DFT (PBE) gives Ag3Cu3Sn2 (space group Pmm2) a density of electronic states g(E) within roughly 0.4 eV on either side of the Fermi level of 0.279 states/eV per atom. r2SCAN meta-GGA gives tetragonal Pd2LaSb2 (space group #129) a density of electronic states g(E) within roughly 0.4 eV on either side of the Fermi level of 0.374 states/eV per atom. optB88-vdW gives trigonal CrNbLa2Ge6 (space group #164) a density of electronic states g(E) within roughly 0.4 eV on either side of the Fermi level of 0.464 states/eV per atom. DFT (PBEsol) predicts that tetragonal AlCo3Fe2 (space group #123) has a density of electronic states g(E) within roughly 0.4 eV on either side of the Fermi level of 0.529 states/eV per atom, a spin polarization ratio near the Fermi energy of -27.22 % and a maximum spin magnetic moment on a single atom of 2.781 μB. PBE+D3(BJ) predicts that N substituting for S (site 4 of 4) in NbMo3S8 (space group Imm2) (3.12% N) (remark: doubtful: the average over energy may be far from the value at the Fermi level itself, and can even change the other way) has a density of electronic states g(E) within roughly 0.4 eV on either side of the Fermi level of 0.244 states/eV per atom. DFT (PBE) predicts that cubic CdZn3Te4 (space group #221) has a density of electronic states g(E) within roughly 0.4 eV on either side of the Fermi level of 0.404 states/eV per atom. DFT (PBE) predicts that monoclinic Ni2GeSi (space group #11) has a density of electronic states g(E) within roughly 0.4 eV on either side of the Fermi level of 0.300 states/eV per atom. DFT (PBE) predicts that orthorhombic RuTiO4 (space group #65) has a density of electronic states g(E) within roughly 0.4 eV on either side of the Fermi level of 0.536 states/eV per atom, a spin polarization ratio near the Fermi energy of -37.70 % and a maximum spin magnetic moment on a single atom of 0.758 μB. DFT (PBE) gives Nb substituting for Zr (site 1 of 2) in Mg3Zr3Tl2 (space group Amm2) (8.33% Nb) a density of electronic states g(E) within roughly 0.4 eV on either side of the Fermi level of 0.675 states/eV per atom. r2SCAN meta-GGA predicts that a neutral Fe-on-Pd antisite (next to 2 Fe, 2 Mn, 6 Ni and 2 Pd) in monoclinic Ni6Pd3Fe2Mn (space group #6) (periodic cell with 24 atoms) has a density of electronic states g(E) within roughly 0.4 eV on either side of the Fermi level of 0.548 states/eV per atom, a spin polarization ratio near the Fermi energy of -47.38 %, a total spin moment per cell of 33.27 μB and a maximum spin magnetic moment on a single atom of 3.728 μB. r2SCAN meta-GGA gives a neutral Nb-site vacancy in hexagonal NbTa3C4 (space group #187) (periodic cell with 32 atoms) a density of electronic states g(E) within roughly 0.4 eV on either side of the Fermi level of 0.287 states/eV per atom. r2SCAN+D3(BJ) gives Cl replacing Se (site 1 of 4) in orthorhombic ReMoW2Se8 (space group #25) (1 out of 16) a density of electronic states g(E) within roughly 0.4 eV on either side of the Fermi level of 0.361 states/eV per atom. r2SCAN meta-GGA predicts that orthorhombic WGe2SiO8 (space group #35) has a density of electronic states g(E) within roughly 0.4 eV on either side of the Fermi level of 0.209 states/eV per atom. r2SCAN meta-GGA predicts that Sc replacing Nb in trigonal NbTaC (space group #156) (1 out of 9) has a density of electronic states g(E) within roughly 0.4 eV on either side of the Fermi level of 0.355 states/eV per atom. DFT (PBEsol) gives a neutral Sn-on-Si antisite in GeSiCSn (space group P3m1) (36-atom cell) a density of electronic states g(E) within roughly 0.4 eV on either side of the Fermi level of 0.110 states/eV per atom. PBE+D3(BJ) gives Al replacing Sn (site 1 of 9) in rhombohedral Sn9Si (space group #160) (with 11.1% aluminum) a density of electronic states g(E) within roughly 0.4 eV on either side of the Fermi level of 0.254 states/eV per atom. DFT (PBE) predicts that Mn substituting for Ru in RuNiSi4 (space group P4/mmm) (1 in 4) has a density of electronic states g(E) within roughly 0.4 eV on either side of the Fermi level of 0.422 states/eV per atom, a spin polarization ratio near the Fermi energy of -11.28 %, a total spin moment per cell of 1.161 μB and a maximum spin magnetic moment on a single atom of 1.104 μB. r2SCAN meta-GGA gives trigonal NbTa2Sr3O9 (space group #164) a density of electronic states g(E) within roughly 0.4 eV on either side of the Fermi level of 0.228 states/eV per atom and a ΔE_mix vs. Pm-3m SrTaO3 and Pm-3m SrNbO3 of -9.133 meV atom⁻¹. PW91 predicts that Cu replacing Fe in tetragonal NiCo2Fe (space group #123) (with 12.5% copper) has a density of electronic states g(E) within roughly 0.4 eV on either side of the Fermi level of 1.016 states/eV per atom, a spin polarization ratio near the Fermi energy of -45.57 %, a total spin moment per cell of 47.92 μB and a maximum spin magnetic moment on a single atom of 2.624 μB. r2SCAN meta-GGA predicts that Bi replacing Cu in tetragonal CuCaO2 (space group #123) (1 out of 8) has a density of electronic states g(E) within roughly 0.4 eV on either side of the Fermi level of 0.160 states/eV per atom. rev-vdW-DF2 gives Rh replacing Pt in trigonal PtSeTe (space group #156) (1 out of 9) a density of electronic states g(E) within roughly 0.4 eV on either side of the Fermi level of 0.293 states/eV per atom. DFT-LDA gives Se replacing O in rhombohedral Hf3O (space group #167) (1 out of 8) a density of electronic states g(E) within roughly 0.4 eV on either side of the Fermi level of 0.552 states/eV per atom. DFT (PBEsol) gives a neutral C-site vacancy (site 1 of 3) in trigonal GeSi3C3Sn (space group #156) (periodic cell with 32 atoms) a density of electronic states g(E) within roughly 0.4 eV on either side of the Fermi level of 0.127 states/eV per atom. r2SCAN meta-GGA predicts that trigonal WTiCN (space group #156) has a density of electronic states g(E) within roughly 0.4 eV on either side of the Fermi level of 0.167 states/eV per atom, a spin polarization ratio near the Fermi energy of -10.76 % and a maximum spin magnetic moment on a single atom of 0.737 μB.